First-principles data

formula & space group & functional & volume [Å³ per atom] \\
\hline
monoclinic SnCd$_7$Se$_4$Te$_4$ & Pm & rev-vdW-DF2 & 26.1 \\